Simulation summary

BH3* → BH2* + H* on Mo(110) precovered with 10.7 O/nm², 1.12 nm² cell by harmonic transition-state theory on RPBE//rev-vdW-DF2 (remark: the layer has a lower arrangement that the search missed; the barrier may be far too high, as the path may not begin at the reactant's lowest pose; the layer rearranges into a higher form than its reference, and a lower one may exist; the barrier may be too low, as DFT didn't follow the whole path) => log10(k1/s⁻¹), forward step, T = 200 °C 3.2, log10(k1/s⁻¹), forward step, T = 300 °C 4.9, log10(k1/s⁻¹), forward step, T = 400 °C 6.2